HSE06 on r²SCAN+rVV10 geometries run on P42/nmc-phase Hf0.5Zr0.5O2 with 12.5% Al and 6.25% Si cation substitution, compensated by vacancies on 3.12% of the O sites, fully relaxed Hf13Zr13Al4Si2O62 supercell, one special quasi-random structure (remark: not checked against measurements; the polar phase is strongly distorted; the tetragonal cell is distorted, and is tetragonal only on average) finished: highest filled level relative to the polar Pca21 phase's (aligned at the anions) = -0.08 eV, lowest empty level relative to the polar Pca21 phase's (aligned at the anions) = 0.84 eV
r²SCAN+rVV10 run on Co5/Ag(111), putative global minimum, unreacted with the surface (remark: this method missed its lab check; the reference is hcp Co, though this method puts fcc lower) finished: energy per atom relative to the bulk metal = 1.60 eV
HSE06 run on Si vacancy close to the interface of a Si0.5Ge0.5 epilayer pseudomorphically strained to Si(001), Si0.5Ge0.5 side of interface 1, d = 4.9 Å, NN = 2 Ge + 2 Si (remark: one site in one model; this method missed its lab check) finished: transition level above valence band of Si0.5Ge0.5 (0/-1) = 0.36 eV, transition level below conduction band of Si0.5Ge0.5 (0/-1) = 0.38 eV, transition level above valence band of Si (0/-1) = 0.87 eV, transition level below conduction band of Si (0/-1) = 0.26 eV, transition level above valence band of Si0.5Ge0.5 (-1/-2) = 0.60 eV, transition level below conduction band of Si0.5Ge0.5 (-1/-2) = 0.14 eV
optB88-vdW//rev-vdW-DF2 run on the reaction CH3OH* → CH2OH* + H* on Al-terminated θ-CuAl2(001) (remark: not checked against measurements) finished: reaction energy (each species adsorbed separately) = 0.21 eV
HSE06 run on C (Fd-3m), Cl on C's site, charge -1, spin 1, about C2v symmetry, nucleus: C with 4 C at 1.53 to 1.55 Å, 2.33 Å from the atom with the most spin, mean of 4 alike finished: principal ¹³C hyperfine value (smallest in size) = 17.2 MHz, principal ¹³C hyperfine value (middle in size) = 17.3 MHz, principal ¹³C hyperfine value (largest in size) = 21.6 MHz, core-polarization part of the isotropic ¹³C hyperfine coupling = -0.91 MHz
r²SCAN+rVV10 run on SiH2I2 adsorbed on α-cristobalite SiO2(101) with 4.9 Si-CH3 per nm², coverage 0.61 per nm², intact finished: shortest nonbonded distance from adsorbate I to surface H = 3.06 Å, largest change in I-Si bond length on adsorption = 0.008 Å, largest change in Si-H bond length on adsorption = 0.001 Å
ωB97M-V//r²SCAN+rVV10 run on a-TiO2 (4.1 OH/nm²), reaction O-H* + Hf(MeCp)2Me2 → O-Hf(MeCp)2Me* + CH4 (Hf(MeCp)2Me2 = dimethylbis(methylcyclopentadienyl)hafnium), slab cell with a surface area of 1.46 nm² (remark: r2SCAN+rVV10 missed its lab check on barriers; one patch of a glass that a learned potential made) finished: activation barrier (from the adsorbed state) = 0.46 eV, transition-state energy (relative to the separated reactants) = -0.85 eV
TASK run on YAu2Si2 (I4/mmm, no. 139) (remark: not checked against measurements) finished: product ρλ of resistivity and mean free path (constant mean free path, along a) = 18.7 ×10⁻¹⁶ Ω m², product ρλ of resistivity and mean free path (constant mean free path, along c) = 16.4 ×10⁻¹⁶ Ω m², product ρλ of resistivity and mean free path (constant mean free path, averaged over directions) = 17.9 ×10⁻¹⁶ Ω m²
HSE06-D3(BJ)//r²SCAN+rVV10 run on H-passivated Si(001)-2×1, except at the reaction site, with a single subsurface As atom just below that site, reaction SiH2Cl2(g) → SiH2Cl* + Cl* (dissociative adsorption) at the two atoms of one dimer (bare Si and bare Si), lateral cell area of 2.36 nm² (remark: not checked against measurements) finished: adsorption energy before reaction (negative if bound) = -0.55 eV, reaction energy (from the separated reactants to the product) = -1.63 eV
ωB97M-V//r²SCAN+rVV10 run on ScF3(100), fivefold site, reaction Sc* + 3 F* + SiI4(g) → Sc vacancy + ScF2I(g) + SiFI3(g) at a top Sc atom (originally bonded to 5 F), A = 1.62 nm² per surface cell (remark: r2SCAN+rVV10 missed its lab check on which materials etch; the vacancy's form may be peculiar to r2SCAN+rVV10) finished: overall reaction energy per atom removed = 5.06 eV
LDA run on La/N co-doped SrHfO3 perovskite (1 La replacing Sr and 1 N replacing O per 8 f.u.), most stable of the arrangements considered, mechanically free, symmetry Pm, pseudocubic a, b, c from shortest to longest (remark: not checked against measurements) finished: lattice constant a = 4.035 Å, lattice constant b = 4.037 Å, lattice constant c = 4.048 Å, volume per formula unit = 65.93 Å³, mean bond angle at the anions that join octahedra = 154.7 degrees, largest deviation of a cell angle from 90° = 0.6 degrees
B2GP-PLYP-D3(BJ)//ωB97X-D3(BJ) run on gaseous SnClI3, name: chlorotriiodotin (remark: not checked against measurements; probably a little low, as the bonds to iodine come out too short) finished: vertical electron affinity = 1.72 eV, anion vertical detachment energy = 3.12 eV